DFT results

FeV2S6 in C2/m, monoclinic / r2SCAN+D3(BJ) / distance from vanadium to the closest atom in its first coordination shell 2.177 angstrom / longest V bond length in the first coordination shell 2.482 angstrom
VTe in Cmcm, orthorhombic, -1.2% [100] uniaxial strain / DFT (PBEsol) (remark: doubtful) / distance from vanadium to the closest atom in its first coordination shell 2.752 angstrom
V2Re7 in P-3m1, trigonal, -2.4% equibiaxial strain in (0001) / DFT (r2SCAN) (remark: doubtful) / distance from vanadium to the closest atom in its first coordination shell 2.584 angstrom
V4Pd5Pt3 in C2, monoclinic / DFT (r2SCAN) / distance from vanadium to the closest atom in its first coordination shell 2.643 angstrom / longest V bond length in the first coordination shell 2.843 angstrom
Nb3VAs4Te4 in C2 / DFT (r2SCAN) / distance from vanadium to the closest atom in its first coordination shell 2.775 angstrom / longest V bond length in the first coordination shell 3.128 angstrom